Relaxed structures from a DFT study of Ag on Pd's site at the 1/2⟨110⟩ edge dislocation in Pd (Fm-3m)

They can include metastable forms and reference structures, such as a clean host or a free molecule. Learned potentials proposed many of the starting structures, and made any amorphous part.

The defect in the dipole's cell (AgPd743), relaxed in PBEsol with the first 502 atoms held:
744
Lattice="42.7653 0 0 0.0709 26.8455 2.3746 0 0 9.4982" pbc="T T T"
Pd 19.952 1.072 0.744
Pd 17.099 1.223 0.717
Pd 2.759 1.301 0.702
Pd 5.615 1.403 0.681
Pd 8.49 1.445 0.675
Pd 11.375 1.429 0.677
Pd 14.242 1.353 0.69
Pd 17.703 7.836 0.699
Pd 22.799 0.926 0.769
Pd 15.075 7.994 0.783
Pd 4.701 8.055 0.832
Pd 12.482 8.064 0.921
Pd 9.889 8.043 1.013
Pd 7.291 8.064 0.969
Pd 15.761 3.484 1.424
Pd 4.111 3.552 1.403
Pd 7.01 3.616 1.367
Pd 9.948 3.619 1.358
Pd 12.875 3.589 1.381
Pd 21.464 3.19 1.493
Pd 18.623 3.336 1.463
Pd 21.853 9.876 1.502
Pd 19.187 10.027 1.525
Pd 24.655 16.544 1.531
Pd 27.312 16.476 1.466
Pd 16.535 10.191 1.566
Pd 3.267 10.27 1.586
Pd 5.924 10.349 1.65
Pd 13.882 10.313 1.624
Pd 22.004 16.691 1.582
Pd 40.577 16.795 1.613
Pd 0.483 16.94 1.633
Pd 19.348 16.853 1.617
Pd 16.674 16.993 1.633
Pd 3.171 17.056 1.639
Pd 5.872 17.128 1.643
Pd 11.281 17.143 1.644
Pd 13.982 17.092 1.639
Pd 8.577 17.154 1.645
Pd 11.226 10.348 1.686
Pd 8.577 10.352 1.699
Pd 8.475 5.786 1.98
Pd 11.438 5.781 2
Pd 14.426 5.729 2.107
Pd 5.493 5.775 2.059
Pd 28.671 18.769 2.139
Pd 31.27 18.771 2.126
Pd 20.17 5.457 2.229
Pd 17.334 5.599 2.187
Pd 2.546 5.68 2.16
Pd 33.861 18.747 2.239
Pd 22.97 5.331 2.259
Pd 23.247 12.076 2.317
Pd 20.579 12.222 2.337
Pd 26.081 18.765 2.265
Pd 4.317 26.004 2.342
Pd 12.827 26.043 2.337
Pd 7.152 26.075 2.332
Pd 9.99 26.089 2.332
Pd 17.918 12.384 2.362
Pd 1.894 12.47 2.375
Pd 15.253 12.525 2.39
Pd 4.564 12.58 2.404
Pd 7.238 12.622 2.434
Pd 9.909 12.623 2.443
Pd 12.581 12.602 2.422
Pd 36.459 18.837 2.372
Pd 23.479 18.884 2.389
Pd 20.831 19.043 2.447
Pd 39.099 18.989 2.442
Pd 4.473 19.346 2.444
Pd 15.414 19.299 2.449
Pd 7.209 19.397 2.438
Pd 9.945 19.406 2.438
Pd 12.681 19.374 2.441
Pd 27.077 25.413 2.45
Pd 24.215 25.512 2.43
Pd 21.361 25.654 2.402
Pd 41.402 25.748 2.385
Pd 18.509 25.806 2.376
Pd 1.48 25.888 2.362
Pd 15.665 25.943 2.352
Pd 41.786 19.131 2.461
Pd 18.136 19.185 2.457
Pd 1.74 19.254 2.455
Pd 9.933 1.444 3.05
Pd 21.734 7.62 3.048
Pd 21.376 0.997 3.132
Pd 18.526 1.148 3.105
Pd 1.333 1.235 3.09
Pd 15.671 1.293 3.078
Pd 4.186 1.359 3.065
Pd 7.05 1.432 3.051
Pd 12.811 1.399 3.056
Pd 19.036 7.759 3.056
Pd 16.382 7.917 3.107
Pd 3.401 8 3.143
Pd 24.613 14.282 3.111
Pd 21.947 14.417 3.14
Pd 24.219 0.863 3.154
Pd 13.777 8.047 3.224
Pd 19.286 14.579 3.166
Pd 0.533 14.671 3.181
Pd 16.62 14.729 3.186
Pd 3.207 14.797 3.197
Pd 13.942 14.833 3.203
Pd 5.89 14.87 3.212
Pd 8.575 14.893 3.223
Pd 11.259 14.882 3.219
Pd 3.027 21.535 3.233
Pd 16.91 21.475 3.249
Pd 5.805 21.612 3.218
Pd 8.577 21.646 3.212
Pd 11.348 21.633 3.215
Pd 14.124 21.575 3.226
Pd 5.997 8.076 3.279
Pd 22.554 21.204 3.323
Pd 37.345 21.156 3.336
Pd 19.713 21.346 3.279
Pd 40.196 21.293 3.289
Pd 0.238 21.423 3.258
Pd 8.589 8.047 3.383
Pd 11.187 8.053 3.356
Pd 25.473 21.079 3.41
Pd 34.409 21.052 3.43
Pd 28.462 21.038 3.511
Pd 31.424 21.034 3.52
Pd 8.476 3.621 3.733
Pd 11.417 3.611 3.74
Pd 17.194 3.412 3.819
Pd 2.674 3.493 3.799
Pd 14.322 3.546 3.776
Pd 5.555 3.595 3.758
Pd 22.878 3.124 3.88
Pd 20.046 3.261 3.853
Pd 23.193 9.812 3.871
Pd 20.518 9.949 3.886
Pd 17.86 10.109 3.918
Pd 1.941 10.2 3.935
Pd 25.983 16.498 3.874
Pd 23.329 16.611 3.933
Pd 4.595 10.321 3.991
Pd 12.553 10.34 4.032
Pd 15.209 10.262 3.968
Pd 20.678 16.774 3.976
Pd 18.014 16.927 4.001
Pd 41.91 16.87 4
Pd 1.825 17.003 4.012
Pd 15.33 17.049 4.011
Pd 4.52 17.098 4.015
Pd 7.224 17.146 4.019
Pd 12.632 17.124 4.016
Pd 9.929 17.153 4.02
Pd 21.264 23.466 4.046
Pd 18.42 23.614 4.015
Pd 41.49 23.557 4.024
Pd 1.553 23.69 3.998
Pd 15.594 23.741 3.99
Pd 4.367 23.796 3.978
Pd 12.782 23.831 3.973
Pd 7.174 23.86 3.968
Pd 9.977 23.872 3.967
Pd 9.901 10.349 4.076
Pd 7.252 10.355 4.055
Pd 27.017 23.224 4.127
Pd 29.948 23.201 4.147
Pd 32.884 23.208 4.133
Pd 24.128 23.321 4.086
Pd 35.778 23.281 4.095
Pd 38.644 23.414 4.054
Pd 6.989 5.788 4.382
Pd 9.954 5.783 4.352
Pd 12.933 5.767 4.423
Pd 4.006 5.738 4.491
Pd 15.892 5.67 4.529
Pd 29.97 18.778 4.488
Pd 32.567 18.753 4.546
Pd 21.572 5.391 4.62
Pd 18.758 5.527 4.585
Pd 27.376 18.756 4.569
Pd 21.912 12.145 4.7
Pd 19.249 12.303 4.723
Pd 24.784 18.811 4.709
Pd 35.158 18.776 4.685
Pd 42.824 25.82 4.747
Pd 17.086 25.878 4.738
Pd 2.899 25.951 4.726
Pd 5.735 26.046 4.71
Pd 14.246 25.999 4.718
Pd 8.571 26.089 4.706
Pd 11.409 26.073 4.708
Pd 3.228 12.533 4.763
Pd 16.587 12.46 4.75
Pd 5.901 12.609 4.794
Pd 8.574 12.625 4.817
Pd 11.244 12.617 4.81
Pd 13.917 12.572 4.78
Pd 37.772 18.913 4.79
Pd 22.162 18.965 4.8
Pd 19.489 19.117 4.83
Pd 40.437 19.062 4.831
Pd 0.378 19.195 4.834
Pd 16.778 19.246 4.829
Pd 3.105 19.305 4.824
Pd 14.048 19.342 4.819
Pd 5.841 19.377 4.815
Pd 8.577 19.406 4.812
Pd 11.313 19.395 4.813
Pd 25.645 25.455 4.817
Pd 22.787 25.58 4.791
Pd 19.934 25.73 4.764
Pd 5.615 1.403 5.43
Pd 8.49 1.445 5.424
Pd 11.375 1.429 5.426
Pd 14.242 1.353 5.44
Pd 20.381 7.686 5.423
Pd 17.703 7.836 5.448
Pd 22.799 0.926 5.518
Pd 19.952 1.072 5.493
Pd 17.099 1.223 5.466
Pd 2.759 1.301 5.452
Pd 15.075 7.994 5.532
Pd 23.279 14.343 5.501
Pd 20.617 14.498 5.528
Pd 4.701 8.055 5.581
Pd 1.869 14.739 5.564
Pd 17.954 14.658 5.551
Pd 4.548 14.841 5.579
Pd 15.282 14.788 5.569
Pd 7.233 14.886 5.593
Pd 9.917 14.891 5.597
Pd 12.601 14.864 5.586
Pd 18.308 21.413 5.638
Pd 41.603 21.359 5.647
Pd 1.634 21.482 5.619
Pd 15.515 21.529 5.611
Pd 4.417 21.579 5.599
Pd 7.191 21.635 5.588
Pd 9.963 21.645 5.587
Pd 12.735 21.609 5.594
Pd 7.291 8.064 5.718
Pd 12.482 8.064 5.67
Pd 24 21.135 5.733
Pd 35.89 21.095 5.75
Pd 38.778 21.224 5.683
Pd 21.126 21.276 5.673
Pd 9.889 8.043 5.763
Pd 26.969 21.048 5.843
Pd 29.944 21.037 5.902
Pd 32.912 21.034 5.86
Pd 7.01 3.616 6.116
Pd 9.948 3.619 6.107
Pd 12.875 3.589 6.13
Pd 21.464 3.19 6.242
Pd 18.623 3.336 6.212
Pd 15.761 3.484 6.173
Pd 4.111 3.552 6.153
Pd 27.312 16.476 6.215
Pd 21.853 9.876 6.251
Pd 19.187 10.027 6.274
Pd 16.535 10.191 6.316
Pd 3.267 10.27 6.336
Pd 24.655 16.544 6.28
Pd 22.004 16.691 6.331
Pd 5.771 23.834 6.346
Pd 8.575 23.873 6.341
Pd 11.379 23.858 6.343
Pd 5.924 10.349 6.399
Pd 11.226 10.348 6.435
Pd 13.882 10.313 6.373
Pd 8.577 10.352 6.448
Pd 40.577 16.795 6.362
Pd 0.483 16.94 6.382
Pd 19.348 16.853 6.366
Pd 16.674 16.993 6.382
Pd 3.171 17.056 6.388
Pd 5.872 17.128 6.392
Pd 11.281 17.143 6.393
Pd 13.982 17.092 6.388
Pd 8.577 17.154 6.395
Pd 37.213 23.344 6.448
Pd 22.693 23.391 6.439
Pd 19.839 23.541 6.404
Pd 40.069 23.486 6.413
Pd 0.141 23.626 6.385
Pd 2.961 23.748 6.362
Pd 17.005 23.681 6.376
Pd 14.187 23.792 6.355
Pd 28.478 23.206 6.516
Pd 31.42 23.2 6.519
Pd 34.336 23.234 6.49
Pd 25.568 23.262 6.482
Pd 8.475 5.786 6.729
Pd 11.438 5.781 6.749
Pd 5.493 5.775 6.808
Pd 17.334 5.599 6.937
Pd 2.546 5.68 6.909
Pd 14.426 5.729 6.856
Pd 28.671 18.769 6.888
Pd 31.27 18.771 6.875
Pd 22.97 5.331 7.008
Pd 20.17 5.457 6.978
Pd 33.861 18.747 6.988
Pd 26.081 18.765 7.015
Pd 23.247 12.076 7.066
Pd 20.579 12.222 7.086
Pd 17.918 12.384 7.111
Pd 1.894 12.47 7.124
Pd 15.253 12.525 7.139
Pd 36.459 18.837 7.121
Pd 23.479 18.884 7.138
Pd 41.402 25.748 7.134
Pd 18.509 25.806 7.125
Pd 1.48 25.888 7.111
Pd 15.665 25.943 7.102
Pd 4.317 26.004 7.091
Pd 12.827 26.043 7.086
Pd 7.152 26.075 7.082
Pd 9.99 26.089 7.081
Pd 4.564 12.58 7.153
Pd 7.238 12.622 7.183
Pd 9.909 12.623 7.192
Pd 12.581 12.602 7.171
Pd 20.831 19.043 7.196
Pd 39.099 18.989 7.191
Pd 41.786 19.131 7.21
Pd 18.136 19.185 7.206
Pd 1.74 19.254 7.204
Pd 4.473 19.346 7.193
Pd 15.414 19.299 7.198
Pd 7.209 19.397 7.187
Pd 9.945 19.406 7.187
Pd 12.681 19.374 7.19
Pd 27.077 25.413 7.199
Pd 24.215 25.512 7.179
Pd 21.361 25.654 7.152
Pd 1.333 1.235 7.839
Pd 15.671 1.293 7.827
Pd 4.186 1.359 7.814
Pd 7.05 1.432 7.799
Pd 9.933 1.444 7.799
Pd 12.811 1.399 7.805
Pd 21.734 7.62 7.797
Pd 19.036 7.759 7.804
Pd 24.219 0.863 7.903
Pd 21.376 0.997 7.88
Pd 18.526 1.148 7.854
Pd 16.382 7.917 7.856
Pd 3.401 8 7.892
Pd 24.613 14.282 7.861
Pd 21.947 14.417 7.889
Pd 19.286 14.579 7.915
Pd 0.533 14.671 7.93
Pd 16.62 14.729 7.935
Pd 3.207 14.797 7.946
Pd 13.777 8.047 7.973
Pd 5.997 8.076 8.028
Pd 13.942 14.833 7.953
Pd 5.89 14.87 7.961
Pd 8.575 14.893 7.972
Pd 11.259 14.883 7.968
Pd 19.713 21.346 8.029
Pd 40.196 21.293 8.038
Pd 0.238 21.423 8.007
Pd 3.027 21.535 7.982
Pd 16.91 21.475 7.998
Pd 5.805 21.612 7.967
Pd 8.577 21.646 7.961
Pd 11.348 21.633 7.964
Pd 14.124 21.575 7.975
Pd 8.589 8.047 8.132
Pd 11.187 8.053 8.105
Pd 22.554 21.204 8.073
Pd 37.345 21.156 8.085
Pd 25.473 21.079 8.159
Pd 34.409 21.052 8.179
Pd 28.462 21.038 8.261
Pd 31.423 21.034 8.269
Pd 2.674 3.493 8.548
Pd 14.322 3.546 8.525
Pd 5.555 3.595 8.507
Pd 8.476 3.621 8.482
Pd 11.417 3.611 8.489
Pd 22.878 3.124 8.629
Pd 20.046 3.261 8.602
Pd 17.194 3.412 8.568
Pd 23.193 9.812 8.62
Pd 20.518 9.949 8.635
Pd 25.983 16.498 8.622
Pd 17.86 10.109 8.667
Pd 1.941 10.2 8.684
Pd 4.595 10.321 8.74
Pd 15.209 10.262 8.717
Pd 23.329 16.611 8.682
Pd 20.678 16.774 8.725
Pd 18.014 16.927 8.75
Pd 41.91 16.87 8.749
Pd 1.553 23.69 8.748
Pd 15.594 23.741 8.739
Pd 4.367 23.796 8.727
Pd 12.782 23.831 8.722
Pd 7.174 23.86 8.717
Pd 9.977 23.872 8.716
Pd 9.901 10.349 8.825
Pd 12.553 10.34 8.781
Pd 7.252 10.355 8.804
Pd 1.825 17.003 8.761
Pd 15.33 17.049 8.76
Pd 4.52 17.098 8.764
Pd 7.224 17.146 8.768
Pd 12.632 17.124 8.765
Pd 9.929 17.153 8.769
Pd 24.128 23.321 8.835
Pd 35.778 23.281 8.844
Pd 38.644 23.414 8.804
Pd 21.264 23.466 8.795
Pd 18.42 23.614 8.764
Pd 41.49 23.557 8.773
Pd 27.017 23.224 8.877
Pd 29.948 23.201 8.896
Pd 32.884 23.208 8.882
Pd 6.989 5.788 9.131
Pd 9.954 5.783 9.101
Pd 4.006 5.738 9.24
Pd 12.933 5.767 9.172
Pd 29.97 18.778 9.237
Pd 18.758 5.527 9.334
Pd 15.892 5.67 9.278
Pd 27.376 18.756 9.318
Pd 32.567 18.753 9.295
Pd 21.572 5.391 9.368
Pd 21.912 12.145 9.449
Pd 35.158 18.776 9.434
Pd 19.249 12.303 9.472
Pd 3.228 12.533 9.512
Pd 16.587 12.46 9.499
Pd 5.901 12.609 9.543
Pd 13.917 12.572 9.529
Pd 24.784 18.811 9.458
Pd 37.772 18.913 9.539
Pd 22.162 18.965 9.549
Pd 22.787 25.58 9.54
Pd 19.934 25.73 9.513
Pd 42.824 25.82 9.496
Pd 17.086 25.878 9.487
Pd 2.899 25.951 9.474
Pd 5.735 26.046 9.459
Pd 14.246 25.999 9.467
Pd 8.571 26.089 9.455
Pd 11.409 26.073 9.457
Pd 8.574 12.625 9.566
Pd 11.244 12.617 9.559
Pd 19.489 19.117 9.579
Pd 40.437 19.062 9.58
Pd 0.378 19.195 9.583
Pd 16.778 19.246 9.578
Pd 3.105 19.305 9.573
Pd 14.048 19.342 9.568
Pd 5.841 19.377 9.564
Pd 8.577 19.406 9.561
Pd 11.313 19.395 9.562
Pd 25.645 25.455 9.565
Pd 20.381 7.686 10.172
Pd 23.279 14.343 10.25
Pd 20.617 14.498 10.277
Pd 1.869 14.739 10.313
Pd 17.954 14.658 10.3
Pd 4.548 14.841 10.328
Pd 15.282 14.788 10.318
Pd 7.233 14.886 10.342
Pd 9.917 14.891 10.346
Pd 12.601 14.864 10.335
Pd 4.417 21.579 10.348
Pd 7.191 21.635 10.337
Pd 9.963 21.645 10.336
Pd 12.735 21.609 10.343
Pd 38.778 21.224 10.432
Pd 21.126 21.276 10.422
Pd 18.308 21.413 10.386
Pd 41.603 21.359 10.396
Pd 1.634 21.482 10.368
Pd 15.515 21.529 10.36
Pd 24 21.135 10.482
Pd 35.89 21.095 10.499
Pd 26.969 21.048 10.592
Pd 32.912 21.034 10.609
Pd 29.944 21.037 10.651
Pd 0.141 23.626 11.134
Pd 2.961 23.748 11.111
Pd 17.005 23.681 11.125
Pd 5.771 23.834 11.095
Pd 14.187 23.792 11.104
Pd 8.575 23.873 11.09
Pd 11.379 23.858 11.092
Pd 34.336 23.234 11.239
Pd 25.568 23.262 11.231
Pd 37.213 23.344 11.197
Pd 22.693 23.391 11.188
Pd 19.839 23.541 11.153
Pd 40.069 23.486 11.162
Pd 28.478 23.206 11.265
Pd 31.42 23.2 11.267
Pd 42.674 1.163 0.728
Pd 28.555 7.421 0.69
Pd 31.285 7.414 0.69
Pd 34.033 7.449 0.687
Pd 25.822 7.469 0.686
Pd 36.779 7.527 0.677
Pd 23.093 7.56 0.677
Pd 2.091 7.926 0.721
Pd 28.475 0.741 0.796
Pd 31.314 0.732 0.799
Pd 25.638 0.809 0.788
Pd 34.15 0.78 0.797
Pd 36.986 0.883 0.777
Pd 39.827 1.018 0.752
Pd 1.243 3.424 1.444
Pd 29.902 2.945 1.537
Pd 27.098 2.98 1.531
Pd 32.706 2.963 1.54
Pd 35.515 3.033 1.528
Pd 24.288 3.065 1.517
Pd 38.333 3.144 1.501
Pd 41.161 3.28 1.475
Pd 27.236 9.69 1.488
Pd 29.939 9.665 1.483
Pd 32.644 9.678 1.48
Pd 35.349 9.731 1.483
Pd 24.538 9.759 1.493
Pd 38.044 9.832 1.491
Pd 40.722 9.968 1.505
Pd 0.616 10.122 1.538
Pd 35.27 16.51 1.516
Pd 37.922 16.638 1.572
Pd 39.644 5.412 2.241
Pd 42.454 5.544 2.209
Pd 25.753 5.235 2.279
Pd 28.527 5.182 2.29
Pd 31.298 5.173 2.292
Pd 34.073 5.216 2.289
Pd 36.855 5.295 2.268
Pd 28.609 11.934 2.285
Pd 31.293 11.928 2.279
Pd 25.925 11.978 2.3
Pd 33.977 11.964 2.284
Pd 36.659 12.036 2.304
Pd 39.332 12.166 2.323
Pd 41.997 12.32 2.348
Pd 35.701 25.473 2.437
Pd 38.554 25.602 2.41
Pd 29.957 25.374 2.454
Pd 32.839 25.393 2.453
Pd 35.409 7.482 3.046
Pd 38.137 7.58 3.047
Pd 40.852 7.706 3.041
Pd 38.409 0.945 3.139
Pd 41.251 1.09 3.115
Pd 27.189 7.439 3.063
Pd 29.923 7.412 3.066
Pd 32.656 7.427 3.051
Pd 24.457 7.509 3.056
Pd 0.768 7.849 3.065
Pd 27.286 14.213 3.079
Pd 29.957 14.196 3.059
Pd 32.628 14.203 3.069
Pd 35.302 14.252 3.099
Pd 37.971 14.366 3.129
Pd 29.892 0.726 3.172
Pd 32.732 0.747 3.173
Pd 27.056 0.768 3.168
Pd 35.568 0.825 3.162
Pd 40.634 14.518 3.157
Pd 42.583 3.352 3.835
Pd 33.997 9.71 3.849
Pd 28.639 16.47 3.813
Pd 31.287 16.468 3.806
Pd 31.298 2.939 3.911
Pd 25.694 3.017 3.9
Pd 28.5 2.955 3.91
Pd 34.11 2.99 3.907
Pd 36.929 3.076 3.886
Pd 39.746 3.21 3.863
Pd 25.886 9.719 3.865
Pd 28.587 9.673 3.86
Pd 31.293 9.666 3.857
Pd 36.697 9.774 3.862
Pd 39.385 9.897 3.871
Pd 42.053 10.044 3.894
Pd 33.941 16.478 3.858
Pd 36.598 16.566 3.92
Pd 39.249 16.717 3.969
Pd 35.472 5.236 4.648
Pd 24.362 5.278 4.644
Pd 38.249 5.351 4.63
Pd 41.046 5.477 4.601
Pd 1.11 5.613 4.563
Pd 27.14 5.202 4.66
Pd 29.912 5.172 4.666
Pd 32.677 5.175 4.662
Pd 29.95 11.928 4.655
Pd 32.634 11.94 4.657
Pd 24.585 12.019 4.683
Pd 27.266 11.95 4.666
Pd 35.32 11.992 4.671
Pd 37.997 12.097 4.688
Pd 40.665 12.242 4.709
Pd 0.562 12.397 4.736
Pd 28.514 25.385 4.828
Pd 31.4 25.375 4.829
Pd 34.272 25.425 4.821
Pd 37.129 25.533 4.798
Pd 39.98 25.674 4.771
Pd 28.548 7.421 5.439
Pd 31.279 7.415 5.439
Ag 34.032 7.448 5.435
Pd 25.821 7.469 5.435
Pd 36.784 7.527 5.427
Pd 23.094 7.56 5.426
Pd 39.505 7.641 5.417
Pd 42.2 7.776 5.423
Pd 28.622 14.201 5.44
Pd 31.292 14.198 5.434
Pd 28.475 0.741 5.546
Pd 31.313 0.73 5.548
Pd 25.638 0.809 5.537
Pd 34.15 0.781 5.544
Pd 36.987 0.881 5.526
Pd 39.827 1.018 5.502
Pd 42.673 1.163 5.478
Pd 2.091 7.925 5.47
Pd 25.949 14.239 5.47
Pd 33.965 14.218 5.458
Pd 36.638 14.303 5.489
Pd 39.303 14.441 5.518
Pd 41.965 14.596 5.544
Pd 41.161 3.28 6.225
Pd 1.243 3.424 6.193
Pd 27.234 9.691 6.237
Pd 29.938 9.667 6.231
Pd 32.639 9.691 6.234
Pd 35.355 9.743 6.237
Pd 24.537 9.759 6.242
Pd 38.045 9.834 6.239
Pd 29.963 16.471 6.175
Pd 32.612 16.467 6.201
Pd 29.904 2.945 6.287
Pd 27.099 2.98 6.281
Pd 32.707 2.961 6.286
Pd 35.515 3.031 6.274
Pd 24.288 3.065 6.266
Pd 38.33 3.145 6.252
Pd 40.723 9.969 6.255
Pd 0.617 10.122 6.287
Pd 35.27 16.51 6.265
Pd 37.923 16.639 6.321
Pd 25.753 5.235 7.028
Pd 28.527 5.183 7.038
Pd 31.301 5.177 7.04
Pd 34.073 5.201 7.044
Pd 36.851 5.298 7.016
Pd 39.644 5.413 6.99
Pd 42.455 5.544 6.959
Pd 28.607 11.935 7.034
Pd 31.288 11.938 7.031
Pd 25.924 11.978 7.049
Pd 33.977 11.96 7.038
Pd 36.663 12.044 7.056
Pd 39.334 12.168 7.073
Pd 41.997 12.32 7.097
Pd 29.956 25.373 7.204
Pd 32.839 25.393 7.202
Pd 35.701 25.473 7.186
Pd 38.555 25.601 7.159
Pd 27.188 7.44 7.813
Pd 29.923 7.413 7.813
Pd 32.656 7.427 7.824
Pd 24.457 7.509 7.805
Pd 35.409 7.483 7.818
Pd 38.137 7.58 7.794
Pd 40.852 7.706 7.791
Pd 0.769 7.849 7.814
Pd 27.285 14.213 7.828
Pd 29.956 14.198 7.808
Pd 32.628 14.204 7.818
Pd 35.302 14.252 7.848
Pd 29.895 0.729 7.922
Pd 32.732 0.748 7.922
Pd 27.057 0.768 7.918
Pd 35.568 0.826 7.911
Pd 38.405 0.948 7.889
Pd 41.249 1.091 7.864
Pd 37.972 14.368 7.879
Pd 40.634 14.519 7.906
Pd 25.695 3.017 8.649
Pd 36.92 3.086 8.639
Pd 39.743 3.211 8.612
Pd 42.582 3.352 8.584
Pd 25.885 9.719 8.614
Pd 28.587 9.673 8.608
Pd 31.291 9.668 8.604
Pd 33.998 9.697 8.604
Pd 36.699 9.778 8.61
Pd 39.386 9.897 8.619
Pd 42.054 10.044 8.643
Pd 28.638 16.47 8.563
Pd 31.286 16.469 8.555
Pd 33.941 16.477 8.607
Pd 31.306 2.949 8.662
Pd 28.502 2.957 8.659
Pd 34.11 2.986 8.664
Pd 36.597 16.566 8.67
Pd 39.249 16.717 8.718
Pd 41.045 5.477 9.35
Pd 1.109 5.613 9.313
Pd 27.141 5.203 9.409
Pd 29.913 5.173 9.415
Pd 32.685 5.189 9.416
Pd 24.363 5.279 9.394
Pd 35.463 5.251 9.405
Pd 38.247 5.352 9.378
Pd 29.949 11.928 9.404
Pd 32.634 11.938 9.405
Pd 24.585 12.019 9.432
Pd 27.266 11.95 9.415
Pd 35.32 11.99 9.418
Pd 37.999 12.097 9.438
Pd 40.666 12.242 9.459
Pd 0.563 12.398 9.485
Pd 37.129 25.533 9.547
Pd 39.979 25.674 9.52
Pd 28.514 25.385 9.577
Pd 31.4 25.376 9.578
Pd 34.272 25.425 9.571
Pd 39.499 7.64 10.166
Pd 42.198 7.776 10.172
Pd 25.949 14.239 10.219
Pd 28.622 14.2 10.19
Pd 31.292 14.196 10.184
Pd 33.965 14.219 10.206
Pd 36.638 14.301 10.238
Pd 39.303 14.441 10.267
Pd 41.966 14.597 10.294
Pd 29.963 16.471 10.924
Pd 32.613 16.467 10.95
